First-principles data

| crystal | space group | lab value | functional | result |
|---|---|---|---|---|
| CsCl-type LaCd | - | - | r2SCAN meta-GGA | density 6.88 g/cm³; energy above competing phases -33 meV/atom; cohesive energy 2.87 eV/atom; states at Fermi level 0.99 per eV per atom |
| Ag15ZnSiP15N32 | I-4 | - | r2SCANh | density 6.23 g/cm³; energy above competing phases 129 meV/atom |
| RbSr3Cu11CoO16 | C2/m | - | HSE06 hybrid DFT | density 5.03 g/cm³; energy above competing phases 34 meV/atom |
| Li3Zn2FeO6 | C2/m | - | r2SCAN+U | density 4.69 g/cm³; energy above competing phases 43 meV/atom |
| K2ZnSiSe4 | I-42m | - | r2SCAN+rVV10 | density 4.02 g/cm³; energy above competing phases 5 meV/atom; cohesive energy 3.44 eV/atom |
| Nd11As12Se11 | Pm | - | r2SCAN+rVV10 | density 6.83 g/cm³; energy above competing phases 27 meV/atom; states at Fermi level 0.07 per eV per atom |
| Li2CaO2 | P63/mmc | - | r2SCAN meta-GGA | density 2.76 g/cm³; energy above competing phases 80 meV/atom; cohesive energy 4.57 eV/atom |
| In15IrV15SbO64 | P1 | - | r2SCAN meta-GGA | density 5.96 g/cm³; energy above competing phases 55 meV/atom; cohesive energy 5.26 eV/atom |
| Na2CdTe2 | Ibam | - | r2SCAN+rVV10 | density 4.48 g/cm³; energy above competing phases 27 meV/atom; cohesive energy 2.58 eV/atom |
| B82-Zr2Al | - | Zr2Al (phase not stated): density 5.654 g/cm³ (X-ray density) | r2SCAN meta-GGA | density 5.64 g/cm³; energy above competing phases 11 meV/atom; cohesive energy 5.38 eV/atom; states at Fermi level 0.84 per eV per atom |
| Na7Fe9O18 | P-1 | - | r2SCAN+U+rVV10 | density 4.21 g/cm³; energy above competing phases 43 meV/atom |
| Mg9Zn10SnTe20 | I-4 | - | r2SCAN meta-GGA | density 4.65 g/cm³; energy above competing phases 39 meV/atom; cohesive energy 2.71 eV/atom |
| BaTh2N3 | C2/m | - | r2SCAN meta-GGA | density 9.44 g/cm³; energy above competing phases 56 meV/atom; cohesive energy 6.21 eV/atom; states at Fermi level 0.30 per eV per atom |
| indium(III) arsenate | Pnma | - | r2SCAN+rVV10 | density 5.33 g/cm³; energy above competing phases 31 meV/atom; cohesive energy 4.49 eV/atom |
| fluorite-type AuIn2 | - | density 10.3 g/cm³ | r2SCAN meta-GGA | density 9.97 g/cm³; energy above competing phases -63 meV/atom; cohesive energy 3.04 eV/atom; states at Fermi level 0.33 per eV per atom |
| Mg3VO4 | Cmmm | - | r2SCAN+U | density 4.10 g/cm³; energy above competing phases 6 meV/atom |
| PtZnAl4As4 | I-4 | - | r2SCAN meta-GGA | density 4.92 g/cm³; energy above competing phases 194 meV/atom; cohesive energy 3.75 eV/atom |
| aluminum chromate | Pbcn | - | r2SCAN meta-GGA | density 3.47 g/cm³; energy above competing phases 25 meV/atom; cohesive energy 5.22 eV/atom |
| Li3TaSe4 | I-43m | - | r2SCAN+rVV10 | density 5.48 g/cm³; cohesive energy 4.17 eV/atom |
| CaMg3Ni2H8 | P21 | - | r2SCAN meta-GGA | density 2.78 g/cm³; cohesive energy 2.89 eV/atom |
| rhombohedral alite (tricalcium silicate) | - | density 3.22 g/cm³ (rhombohedral) | r2SCAN meta-GGA | density 3.09 g/cm³; energy above competing phases 52 meV/atom; cohesive energy 6.04 eV/atom |
| SrLu2Se4 | Pnma | density 6.74 g/cm³ (CaFe2O4 type, X-ray density) | r2SCAN+rVV10 | density 6.80 g/cm³; energy above competing phases -36 meV/atom; cohesive energy 5.35 eV/atom |
| Y5NiBi2 | Pnma | - | DFT (PBEsol) | density 7.19 g/cm³; energy above competing phases 10 meV/atom; states at Fermi level 1.07 per eV per atom |
| RbYPt4 | R-3m | - | DFT (PBEsol) | density 13.69 g/cm³; energy above competing phases 88 meV/atom; states at Fermi level 0.65 per eV per atom |
| Ba2CuIrO6 | I4/m | - | r2SCAN+U | density 7.82 g/cm³; energy above competing phases 9 meV/atom |
| LiB6N4 | P-3m1 | - | r2SCAN meta-GGA | density 2.08 g/cm³; cohesive energy 6.19 eV/atom |
| orthorhombic TmAlO3 | - | - | r2SCAN meta-GGA | density 8.18 g/cm³; energy above competing phases 0 meV/atom |
| Pr3Tb3Al2Br6 | Fmmm | - | vdW-DF2 | density 5.20 g/cm³; states at Fermi level 0.19 per eV per atom |
| Co18Au20Ge3 | I4/mmm | - | r2SCAN meta-GGA | density 14.57 g/cm³; energy above competing phases 57 meV/atom; cohesive energy 3.99 eV/atom; states at Fermi level 0.52 per eV per atom |
| UCrC2 | Pnma | - | r2SCAN meta-GGA | density 11.12 g/cm³; energy above competing phases 16 meV/atom; cohesive energy 6.25 eV/atom; states at Fermi level 0.42 per eV per atom |
| K2ZnZrSe3S | Cm | - | r2SCAN+rVV10 | density 4.13 g/cm³; energy above competing phases 28 meV/atom; cohesive energy 4.00 eV/atom |
| Ti4Hg2C3 | P-3m1 | - | r2SCAN meta-GGA | density 8.65 g/cm³; energy above competing phases -6 meV/atom; cohesive energy 5.49 eV/atom; states at Fermi level 0.24 per eV per atom |